Calculations on CoFeSi$_2$Sn$_2$ (C2, #5) with PET-OMat-S (machine-learned potential) yield an elastic Debye temperature of 395.7 K. Calculations on As$_2$Mg$_2$O$_8$Sr (R$\bar{3}$, #148) with DFT-PBEsol yield an elastic Debye temperature of 455.4 K. Calculations on Sr2CaWO6 (C2/m) with hybrid DFT (HSE06) yield an elastic Debye temperature of 427.4 K. With DFT-PBEsol, we obtain for AgIn$_2$LiSe$_4$ (I$\bar{4}$, #82) an elastic Debye temperature of 182.4 K. Calculations on AgAlMoNb (P4mm, #99) with DFT-PBEsol yield an elastic Debye temperature of 338.8 K. Calculations on AuTi$_3$ (P4/mmm, #123) with DFT-PBEsol yield an elastic Debye temperature of 312.6 K. Calculations on AgMg$_4$Pt$_3$Sb$_4$ (P$\bar{4}$3m, #215) with DFT-PBEsol yield an elastic Debye temperature of 250.5 K. With DFT-PBEsol, we obtain for C$_4$Mo$_2$VW (Pmm2, #25) an elastic Debye temperature of 731.1 K. With PET-MAD-S 1.6 (machine-learned potential), we obtain for Ag$_3$Al$_2$Cu$_2$Pt (Fmmm, #69) an elastic Debye temperature of 274.6 K. With DFT-PBEsol, we obtain for Al$_4$AuCa$_2$Pt$_5$ (Cmmm, #65) an elastic Debye temperature of 323.2 K. With DFT-PBEsol, we obtain for Pb$_6$S$_5$Se (C2/m, #12) an elastic Debye temperature of 226.1 K. Calculations on CaGa$_2$Ru (P4/mmm, #123) with DFT-PBEsol yield an elastic Debye temperature of 373.4 K.